Computed values

GaB<sub>2</sub>As<sub>3</sub> [P3m1]
functional: revTPSS
DOS near E<sub>F</sub> (about ±0.4 eV): 0.088 states/eV per atom